DFT results

When VMoC2 (P4/mmm) is calculated with DFT-PBE (remark: without LO-TO splitting), the maximum zone-center phonon frequency (no LO-TO splitting) is 596 cm⁻¹.